DFT results

DFT (r2SCAN) gives Nb8Sn3AuC4 in Imm2 (pressurized to 6 GPa) a longest distance from C to its first shell of neighbours of 2.193 Å and a change in volume of -3.116 %.